When trigonal IrSe<sub>2</sub>F (#156) is calculated with r2SCAN+rVV10, the principal EFG component V<sub>zz</sub> at the Ir site is 18.2 ×10²¹ V/m², the electric field gradient asymmetry η at the iridium nucleus is 0.00, the Ir quadrupolar coupling constant C<sub>Q</sub> (absolute value) is 358 MHz and the highest Ir NQR frequency is 179 MHz.
We ran r2SCAN on cubic Ba<sub>2</sub>LaPtO<sub>6</sub> (#225) and found that its magnetic Curie temperature is 161 K, its spin-wave stiffness is 499 meV Å² and its exchange stiffness parameter is 1.3 pJ/m.
When tetragonal Pt<sub>4</sub>Cu<sub>4</sub>Au<sub>5</sub> (#87) is calculated with r2SCAN, the principal EFG component V<sub>zz</sub> at the Pt site is 4.68 ×10²¹ V/m² and the electric field gradient asymmetry η at the platinum nucleus is 0.12.
When U3Bi4 (I-43d) is calculated with r2SCAN+rVV10, the convex hull distance ΔE<sub>hull</sub> is 18 meV per atom.
We ran r2SCAN+rVV10 with HSE06 band edges on a substitutional vanadium impurity at the Ag site in tetragonal BaAgTeF (#129) (growth conditions giving the lowest defect formation energy) and found that its charge-state +2 formation energy (E<sub>F</sub> at the VB maximum) is -0.18 eV and its charge-state +1 formation energy (E<sub>F</sub> at the VB maximum) is 0.14 eV.
We ran r2SCAN+rVV10 with HSE06 band edges on Fm-3m PbS(100) on C2/m BiS2(10-1) (remark: this method missed its lab check) and found that its CBO (PbS relative to BiS<sub>2</sub>) is 0.05 eV.
When tetragonal FePdSi (#129) is calculated with r2SCAN + spin-orbit coupling, the anisotropy constant K is 1.06 MJ/m³, the anisotropy energy E<sub>ani</sub> is 0.26 meV per magnetic atom, the magnetic anisotropy field H<sub>K</sub> is 4.6 T, the magnetic hardness parameter κ is 2.00 and the theoretical (BH)_max is 66 kJ/m³.
When a substitutional Cr impurity at the Mg site in tetragonal Cu<sub>2</sub>MgO<sub>4</sub> (#88) (chemical potential limit: equilibrium with host decomposition phases) is calculated with r2SCAN with HSE06 band edges (remark: further charges may be stable), the charge-state +2 formation energy (E<sub>F</sub> at the VB maximum) is -0.43 eV and the charge-state +1 formation energy (E<sub>F</sub> at the VB maximum) is 1.28 eV.
We ran r2SCAN on orthorhombic FeAs<sub>4</sub> (#20) and found that its polaron effective mass m*<sub>p</sub> (electron) is 1.0 m0.
When amorphous Ti0.9Zr0.1O2 on GaP is calculated with r2SCAN (remark: a learned potential made the glass; this method failed its lab check), the density of the insulating layer is 3.494 g/cm3 and the high-frequency dielectric constant of the insulator is 4.691.
When monoclinic NiSnSbO<sub>6</sub> (#15) is calculated with r2SCAN+U shifted to the HSE06 gap, the coefficient of direct absorption for 589 nm light is 42 per μm.
We ran r2SCAN + spin-orbit coupling on tetragonal FeRhPd<sub>6</sub> (#123) and found that its Fe orbital magnetic moment (spin quantization axis along c) is 0.055 μ_B, its Rh orbital magnetic moment (spin quantization axis along c) is 0.130 μ_B, its iron orbital moment m<sub>orb</sub> for S ∥ a is 0.068 μ_B and its rhodium orbital moment m<sub>orb</sub> for S ∥ a is 0.160 μ_B.
We ran r2SCAN on tetragonal BaAg<sub>2</sub>Au<sub>2</sub> (#139) and found that its principal EFG component V<sub>zz</sub> at the Au site is -28.4 ×10²¹ V/m², its electric field gradient asymmetry η at the gold nucleus is 0.00, its Au quadrupolar coupling constant C<sub>Q</sub> (absolute value) is 376 MHz and its highest Au NQR frequency is 188 MHz.
We ran r2SCAN on the Mössbauer signal from 193Ir nuclei in tetragonal Pa<sub>2</sub>MgIr<sub>2</sub> (#127) and found that its quadrupole splitting (QS) at the Ir site is 4.59 mm/s, its principal EFG component V<sub>zz</sub> at the Ir site is 27.5 ×10²¹ V/m² and its electric field gradient asymmetry η at the iridium nucleus is 0.72.
When Ba12IrPd6 (R-3) is calculated with r2SCAN, the principal EFG component V<sub>zz</sub> at the Ir site is -8.26 ×10²¹ V/m², the electric field gradient asymmetry η at the iridium nucleus is 0.00, the Ir quadrupolar coupling constant C<sub>Q</sub> (absolute value) is 163 MHz and the highest Ir NQR frequency is 81.5 MHz.
When the 197Au Mössbauer spectrum of Sr2Rh4AuSn3 (P-4m2) is calculated with r2SCAN, the quadrupole splitting (QS) at the Au site is 0.08 mm/s, the principal EFG component V<sub>zz</sub> at the Au site is 0.76 ×10²¹ V/m² and the electric field gradient asymmetry η at the gold nucleus is 0.00.